Computed values

Mg$_2$Pt$_8$As (space group P4/mmm) by DFT-r2SCAN → ħω_p 4.38 eV, v$_F$,rms 3.86 ×10⁵ m/s, ρ$_{0λ}$ product 11.1 ×10⁻¹⁶ Ω m², plasma frequency along the direction where it is lowest 3.95 eV, maximum plasma energy ħω_p 4.58 eV, ρ × λ (best axis) 10.4 ×10⁻¹⁶ Ω m²
C$_{15}$H$_{13}$ClO$_5$ (space group P$\bar{1}$) by r2SCAN+rVV10 → zz component of the Cl electric-field-gradient tensor in its principal axis system 37.2 ×10²¹ V/m², Cl-site field-gradient asymmetry parameter 0.11, unsigned quadrupole coupling constant (QCC) of Cl 73.5 MHz, highest NQR transition frequency for Cl 36.8 MHz
LaNi$_5$In$_7$ (space group Imm2) by DFT-r2SCAN → real part of the dielectric function at 633 nm 1.6, optical dielectric constant (imaginary part, 633 nm) 18
Na$_2$BiCrF$_8$ (space group Cmmm) by r2SCAN+U → E$_{hull}$ 72 meV/atom, theoretical density 4.44 g/cm³, energy of formation including the spin-orbit interaction -2.809 eV atom⁻¹
La$_2$ZrFe$_9$ (space group R$\bar{3}$m) by DFT-r2SCAN → C$_{11}$ 157 GPa, C$_{12}$ 80.4 GPa, C$_{13}$ 75.3 GPa, C$_{33}$ 167 GPa, C$_{44}$ 37.9 GPa, C$_{14}$ 4.4 GPa
KV10S16 (space group P2/c) by DFT-r2SCAN → E$_{form}$ -1.24 eV atom⁻¹
Zn(NH$_3$)$_2$(NH$_2$)Br (space group P2$_1$/c) by r2SCAN+rVV10 → E$_{form}$ -0.53 eV atom⁻¹
Sr5Al (space group P4/mmm) by DFT-r2SCAN → E$_{form}$ -0.05 eV atom⁻¹